Simulation summary

Calculations on an In atom (bonded to 6 O; 3.76 Å from the defect) at interstitial H (charge +1; as a hydroxyl; nearest metals Ga at 2.4 Å, Ga at 2.5 Å, Zn at 2.7 Å, Ga at 3.0 Å and Ga at 3.1 Å) in amorphous InGaZnO4 with HSE06 on r2SCAN geometries (remark: such values missed their lab check, which had only other elements; a learned potential made the glass) yield a quadrupole coupling C_Q of ¹¹⁵In of 295 MHz.
Calculations on an In atom (bonded to 5 O; 2.92 Å from the defect) at an O vacancy holding two H (charge +2; as one H on metal and a hydroxyl; the missing O was bonded to 1 In and 3 Zn; nearest metals In at 2.0 Å, Zn at 2.1 Å, Zn at 2.3 Å, Zn at 2.8 Å and Zn at 3.1 Å) in amorphous mixed oxide of indium, gallium and zinc in the atomic proportions 3:1:1 with HSE06 on r2SCAN geometries (remark: such values missed their lab check, which had only other elements; a learned potential made the glass) yield a quadrupole coupling C_Q of ¹¹⁵In of 246 MHz.
Calculations on an In atom (bonded to 6 O; 3.34 Å from the defect) at an O vacancy holding two H (charge 0; as two H on metals; the missing O was bonded to 4 In; nearest metals In at 2.3 Å, In at 2.6 Å, In at 2.6 Å, In at 2.8 Å and Zn at 3.0 Å) in amorphous oxide of In and Zn in the atomic ratio 1:2 with r²SCAN (remark: such values missed their lab check, which had only other elements; a learned potential made the glass; the sign means little, as η is near 1) yield a quadrupole coupling C_Q of ¹¹⁵In of 200 MHz and a field-gradient asymmetry η of 0.91.
With HSE06 on r2SCAN geometries, we obtain for an In atom (bonded to 5 O; to 4 O without the defect; 3.29 Å from the defect) at interstitial H (charge +1; as a hydroxyl; nearest metals In at 2.6 Å, In at 2.8 Å, In at 2.9 Å, In at 3.2 Å and In at 3.3 Å) in amorphous In2O3 (remark: such values missed their lab check, which had only other elements; a learned potential made the glass; the sign means little, as η is near 1) a quadrupole coupling C_Q of ¹¹⁵In of 180 MHz.
With LAK on r2SCAN geometries, we obtain for an In atom (bonded to 5 O; 2.60 Å from the defect) at interstitial H (charge +1; as a hydroxyl; nearest metals In at 2.6 Å, Zn at 2.6 Å, In at 2.6 Å, In at 2.6 Å and In at 2.7 Å) in amorphous In-Ga-Zn oxide (In:Ga:Zn = 5:1:3) (remark: such values missed their lab check, which had only other elements; a learned potential made the glass) a quadrupole coupling C_Q of ¹¹⁵In of -178 MHz.
Calculations on an In atom (bonded to 5 O; 2.63 Å from the defect) at interstitial H (charge +1; as a hydroxyl; nearest metals Zn at 2.5 Å, In at 2.6 Å, Ga at 2.6 Å, In at 2.7 Å and In at 3.0 Å) in amorphous mixed oxide of indium, gallium and zinc in the atomic proportions 4:1:1 with r²SCAN (remark: such values missed their lab check, which had only other elements; a learned potential made the glass) yield a quadrupole coupling C_Q of ¹¹⁵In of 193 MHz and a field-gradient asymmetry η of 0.31.
Calculations on an In atom (bonded to 5 O; 3.01 Å from the defect) at interstitial H (charge -1; as a hydroxyl; nearest metals Zn at 2.3 Å, Zn at 2.4 Å, In at 2.7 Å, Zn at 2.7 Å and Zn at 2.8 Å) in amorphous oxide of In and Zn in the atomic ratio 1:3 with LAK on r2SCAN geometries (remark: such values missed their lab check, which had only other elements; a learned potential made the glass; it may ionize in a larger cell; metals trap two of the electrons, and in HSE06 such forms are almost never as stable as charge +1) yield a quadrupole coupling C_Q of ¹¹⁵In of -95 MHz.
Calculations on an In atom (bonded to 5 O; to 6 O without the defect; 2.55 Å from the defect) at interstitial H (charge -1; as a hydroxyl; nearest metals In at 2.6 Å, In at 2.6 Å, Ga at 2.6 Å, In at 3.0 Å and In at 3.1 Å) in amorphous mixed oxide of indium, gallium and zinc in the atomic proportions 2:1:1 with r²SCAN (remark: such values missed their lab check, which had only other elements; a learned potential made the glass; it may ionize in a larger cell; metals trap two of the electrons, and in HSE06 such forms are almost never as stable as charge +1; includes a lasting rearrangement of the glass) yield a quadrupole coupling C_Q of ¹¹⁵In of -196 MHz and a field-gradient asymmetry η of 0.87.
Calculations on an In atom (bonded to 6 O; 2.90 Å from the defect) at interstitial H (charge +1; as a hydroxyl; nearest metals Zn at 2.2 Å, Ga at 2.5 Å, In at 2.6 Å, In at 2.9 Å and In at 2.9 Å) in amorphous In-Ga-Zn oxide (In:Ga:Zn = 3:1:2) with LAK on r2SCAN geometries (remark: such values missed their lab check, which had only other elements; a learned potential made the glass) yield a quadrupole coupling C_Q of ¹¹⁵In of -279 MHz.
With r2SCAN with semicore states, we obtain for an In atom (bonded to 6 O at 2.12 to 2.39 Å) in amorphous mixed oxide of indium, gallium and zinc in the atomic proportions 10:1:1 (undefected host, quenched structure no. 1) (remark: such values missed their lab check, which had only other elements; a learned potential made the glass) a quadrupole coupling C_Q of ¹¹⁵In of -201 MHz.